Calculated properties

When a shorted capacitor of polar (Pca21) Hf0.5Zr0.5O2 (001) between Mo(110) electrodes (8 cation planes thick, ordered alloy, bcc Mo strained to fit the film, abrupt single-domain model, polarization counted from cubic fluorite, with Sr in place of all the outermost cations and 1 O removed for each outermost cation at its top interface, polarized away from the top interface, at the interface that the polarization points toward) is calculated with r2SCAN+rVV10 (remark: not checked against measurements; the film reconstructed here), the interfacial separation (outermost film cations to first electrode plane) is 2.59 Å, the buckling of the interfacial electrode plane is 0.30 Å, the electrode Bader charge (half nearest the interface) is 0.58 e/nm², the average atoms-in-molecules (AIM) charge q(O) of the film's outermost oxygen is -1.26 e and the maximum O–cation rumpling at the film's termination (positive for O outward) is 1.12 Å.

We ran r2SCAN+rVV10 on a zero-bias MIM junction of FE ZrO2(111) (Pca2_1) with Ru(0001) on both sides (8 cation planes thick, hcp Ru strained to fit the film, abrupt single-domain model, polarization counted from cubic fluorite, at the interface that the polarization points toward) (remark: not checked against measurements) and found that its interfacial separation (outermost film cations to first electrode plane) is 2.80 Å, its buckling of the interfacial electrode plane is 0.15 Å, its electrode Bader charge (half nearest the interface) is -0.71 e/nm², its average atoms-in-molecules (AIM) charge q(O) of the film's outermost oxygen is -1.28 e and its maximum O–cation rumpling at the film's termination (positive for O outward) is 0.79 Å.

We ran r2SCAN+rVV10 on a short-circuited capacitor of (100)-oriented tetragonal ZrO2 (space group P42/nmc) with (110)-oriented rhodium electrodes (8 cation planes thick, clamped to the polar phase's lattice, pseudocubic indices, fourfold axis in the plane along the polar phase's long axis, fcc Rh strained to fit the film, abrupt single-domain model, at the wider of its two interfaces) (remark: not checked against measurements; the film reconstructed here) and found that its interfacial separation (outermost film cations to first electrode plane) is 2.73 Å, its buckling of the interfacial electrode plane is 0.33 Å, its electrode Bader charge (half nearest the interface) is 0.14 e/nm², its average atoms-in-molecules (AIM) charge q(O) of the film's outermost oxygen is -1.20 e and its maximum O–cation rumpling at the film's termination (positive for O outward) is 1.01 Å.

We ran r2SCAN+rVV10 on a short-circuited capacitor of (100)-oriented tetragonal Hf0.5Zr0.5O2 (space group P42/nmc) with (0001)-oriented ruthenium electrodes (8 cation planes thick, ordered alloy, clamped to the polar phase's lattice, pseudocubic indices, fourfold axis in the plane along the polar phase's long axis, hcp Ru strained to fit the film, abrupt single-domain model, at the narrower of its two interfaces) (remark: not checked against measurements; the electrode is strained by up to 5.9%; the film reconstructed here) and found that its interfacial separation (outermost film cations to first electrode plane) is 2.80 Å, its buckling of the interfacial electrode plane is 0.24 Å, its electrode Bader charge (half nearest the interface) is 0.09 e/nm², its average atoms-in-molecules (AIM) charge q(O) of the film's outermost oxygen is -1.18 e and its maximum O–cation rumpling at the film's termination (positive for O outward) is 1.34 Å.

We ran r2SCAN+rVV10 on a wurtzite Al0.67Sc0.33N(0001) capacitor with short-circuited Mo(110) electrodes (8 cation planes thick, ordered alloy with zigzag chains of the rarer cation, bcc Mo strained to fit the film, abrupt single-domain model, with Ta in place of the metal of the electrode's first plane at its top interface, polarized away from the top interface, at the interface that the polarization points away from) (remark: not checked against measurements) and found that its interfacial separation (outermost film cations to first electrode plane) is 2.62 Å, its buckling of the interfacial electrode plane is 0.76 Å, its electrode Bader charge (half nearest the interface) is 4.57 e/nm², its average atoms-in-molecules (AIM) charge q(N) of the film's outermost nitrogen is -2.10 e and its maximum N–cation rumpling at the film's termination (positive for N outward) is 0.85 Å.

We ran r2SCAN+rVV10 on a short-circuited stack of SrO-terminated SrRuO3(001) bottom electrode, tetragonal P4mm PbTiO3 (001) film and Pd(001) top electrode (17 cation planes thick, ending in TiO2, cubic perovskite SrRuO3 and fcc Pd strained to fit the film, abrupt single-domain model, polarized away from the top interface, at the interface that the polarization points away from) (remark: not checked against measurements) and found that its interfacial separation (outermost film cations to first electrode plane) is 2.34 Å, its buckling of the interfacial electrode plane is 0.00 Å, its electrode Bader charge (half nearest the interface) is 1.49 e/nm², its average atoms-in-molecules (AIM) charge q(O) of the film's outermost oxygen is -1.13 e and its maximum O–cation rumpling at the film's termination (positive for O outward) is 0.25 Å.

When a shorted capacitor of tetragonal (P4mm) PbTiO3 (001) between Pt(001) electrodes (17 cation planes thick, ending in TiO2, fcc Pt strained to fit the film, abrupt single-domain model, with Al in place of all the outermost cations at its top interface, polarized toward the top interface, at the interface that the polarization points away from) is calculated with r2SCAN+rVV10 (remark: not checked against measurements), the interfacial separation (outermost film cations to first electrode plane) is 2.32 Å, the buckling of the interfacial electrode plane is 0.00 Å, the electrode Bader charge (half nearest the interface) is 1.37 e/nm², the average atoms-in-molecules (AIM) charge q(O) of the film's outermost oxygen is -1.10 e and the maximum O–cation rumpling at the film's termination (positive for O outward) is 0.24 Å.

When a short-circuited TaN(111)/Hf0.5Zr0.5O2(001)/TaN(111) capacitor with a polar Pca2_1 film and Ta-terminated electrodes (8 cation planes thick, ordered alloy, rock-salt TaN strained to fit the film, abrupt single-domain model, polarization counted from cubic fluorite, with 1/2 O removed and 1/2 F added for each outermost cation at its top interface, polarized toward the top interface, at the interface that the polarization points toward) is calculated with r2SCAN+rVV10 (remark: not checked against measurements; an electrode reconstructed), the interfacial separation (outermost film cations to first electrode plane) is 2.58 Å, the buckling of the interfacial electrode plane is 0.54 Å, the electrode Bader charge (half nearest the interface) is -0.05 e/nm², the average atoms-in-molecules (AIM) charge q(F) of the film's outermost fluorine is -0.81 e, the average atoms-in-molecules (AIM) charge q(O) of the film's outermost oxygen is -1.33 e and the maximum F–cation rumpling at the film's termination (positive for F outward) is 0.45 Å.

We ran r2SCAN+rVV10 on tetragonal (P4mm) KNbO3(001) sandwiched between short-circuited Ir(001) electrodes (16 cation planes thick, ending in NbO2 below and KO above, fcc Ir strained to fit the film, abrupt single-domain model, polarized toward the top interface, at the interface that the polarization points away from) (remark: not checked against measurements) and found that its interfacial separation (outermost film cations to first electrode plane) is 2.11 Å, its buckling of the interfacial electrode plane is 0.01 Å, its electrode Bader charge (half nearest the interface) is 0.17 e/nm², its average atoms-in-molecules (AIM) charge q(O) of the film's outermost oxygen is -1.14 e and its maximum O–cation rumpling at the film's termination (positive for O outward) is 0.03 Å.

We ran r2SCAN+rVV10 on a shorted capacitor of polar (Pca21) Hf0.5Zr0.5O2 (001) between RuAl(110) electrodes (8 cation planes thick, ordered alloy, CsCl-type RuAl strained to fit the film, abrupt single-domain model, polarization counted from cubic fluorite, with 1/2 F added for each outermost cation at its top interface, polarized toward the top interface, at the interface that the polarization points away from) (remark: not checked against measurements) and found that its interfacial separation (outermost film cations to first electrode plane) is 2.74 Å, its buckling of the interfacial electrode plane is 0.27 Å, its electrode Bader charge (half nearest the interface) is 4.06 e/nm², its average atoms-in-molecules (AIM) charge q(O) of the film's outermost oxygen is -1.39 e and its maximum O–cation rumpling at the film's termination (positive for O outward) is 1.58 Å.

We ran r2SCAN+rVV10 on a short-circuited RuO2(100)/Hf0.5Zr0.5O2(001)/RuO2(100) capacitor with a polar Pca2_1 film and O-terminated electrodes (8 cation planes thick, ordered alloy, rutile RuO2 strained to fit the film, abrupt single-domain model, polarization counted from cubic fluorite, with 1/2 O removed and 1/2 F added for each outermost cation at its top interface, polarized away from the top interface, at the interface that the polarization points away from) (remark: not checked against measurements; the film reconstructed here) and found that its interfacial separation (outermost film cations to first electrode plane) is 1.65 Å, its buckling of the interfacial electrode plane is 0.40 Å, its electrode Bader charge (half nearest the interface) is -1.62 e/nm², its average atoms-in-molecules (AIM) charge q(F) of the film's outermost fluorine is -0.73 e, its average atoms-in-molecules (AIM) charge q(O) of the film's outermost oxygen is -1.15 e and its maximum F–cation rumpling at the film's termination (positive for F outward) is 1.51 Å.

When tetragonal (P4mm) BaTiO3(001) sandwiched between short-circuited Pt(001) electrodes (17 cation planes thick, ending in TiO2, fcc Pt strained to fit the film, abrupt single-domain model, with Hf in place of all the outermost cations at its top interface, polarized toward the top interface, reached by spontaneous reversal from the opposite polarity, at the interface that the polarization points away from) is calculated with r2SCAN+rVV10 (remark: not checked against measurements), the interfacial separation (outermost film cations to first electrode plane) is 2.17 Å, the buckling of the interfacial electrode plane is 0.00 Å, the electrode Bader charge (half nearest the interface) is 0.53 e/nm², the average atoms-in-molecules (AIM) charge q(O) of the film's outermost oxygen is -1.14 e and the maximum O–cation rumpling at the film's termination (positive for O outward) is 0.06 Å.

When a tetragonal P4mm PbZr0.5Ti0.5O3(001) slab between two Rh-terminated RhAl(001) contacts held at the same potential (16 cation planes thick, ending in (Zr,Ti)O2 below and PbO above, ordered alloy, CsCl-type RhAl strained to fit the film, abrupt single-domain model, polarized away from the top interface, at the interface that the polarization points away from) is calculated with r2SCAN+rVV10 (remark: not checked against measurements; the electrode is strained by up to 5.2%), the interfacial separation (outermost film cations to first electrode plane) is 2.54 Å, the buckling of the interfacial electrode plane is 0.16 Å, the electrode Bader charge (half nearest the interface) is 1.21 e/nm², the average atoms-in-molecules (AIM) charge q(O) of the film's outermost oxygen is -1.14 e and the maximum O–cation rumpling at the film's termination (positive for O outward) is 0.52 Å.

We ran r2SCAN+rVV10 on a short-circuited TiN(111)/HfO2(001)/TiN(111) capacitor with a polar Pca2_1 film and Ti-terminated electrodes (10 cation planes thick, rock-salt TiN strained to fit the film, abrupt single-domain model, polarization counted from cubic fluorite, at the interface that the polarization points away from) (remark: not checked against measurements) and found that its interfacial separation (outermost film cations to first electrode plane) is 2.77 Å, its buckling of the interfacial electrode plane is 0.16 Å, its electrode Bader charge (half nearest the interface) is 6.35 e/nm², its average atoms-in-molecules (AIM) charge q(O) of the film's outermost oxygen is -1.40 e and its maximum O–cation rumpling at the film's termination (positive for O outward) is 1.67 Å.

When a shorted metal/AlN/metal structure ((0001)-oriented wurtzite film, Ru(0001) electrodes) (8 cation planes thick, hcp Ru strained to fit the film, abrupt single-domain model, with 1/3 N removed for each outermost cation at its top interface, polarized away from the top interface, at the interface that the polarization points toward) is calculated with r2SCAN+rVV10 (remark: not checked against measurements), the interfacial separation (outermost film cations to first electrode plane) is 2.48 Å, the buckling of the interfacial electrode plane is 0.05 Å, the electrode Bader charge (half nearest the interface) is -5.61 e/nm², the average atoms-in-molecules (AIM) charge q(N) of the film's outermost nitrogen is -2.38 e and the maximum N–cation rumpling at the film's termination (positive for N outward) is -0.62 Å.

We ran r2SCAN+rVV10 on a shorted capacitor of tetragonal (P4mm) PbTiO3 (001) on SrO-ended SrRuO3(001) and under SrO-ended SrVO3(001) (17 cation planes thick, ending in TiO2, cubic perovskite SrRuO3 and cubic perovskite SrVO3 strained to fit the film, abrupt single-domain model, polarized away from the top interface, reached by spontaneous reversal from the opposite polarity, at the interface that the polarization points away from) (remark: not checked against measurements) and found that its interfacial separation (outermost film cations to first electrode plane) is 2.09 Å, its buckling of the interfacial electrode plane is 0.23 Å, its electrode Bader charge (half nearest the interface) is 2.72 e/nm², its average atoms-in-molecules (AIM) charge q(O) of the film's outermost oxygen is -1.29 e and its maximum O–cation rumpling at the film's termination (positive for O outward) is 0.26 Å.